Computed values

Compound & System & Method & Remark & Shortest bond from adsorbate Cl to surface Ir [Å] & Shortest bond from adsorbate Zr to surface O [Å] & Largest change in Zr-Cl bond length on adsorption [Å] \\
\hline
ZrCl$_4$ on unpassivated IrO$_2$(110) & coverage 0.83 × 10¹⁴ cm⁻², molecular state & r2SCAN+rVV10 & partly dissociated, with a bond stretched by over 18%; the thin slab distorts; at best metastable, as a reacted form is lower in r2SCAN+rVV10 & 2.33 & 2.10 & 0.487 \\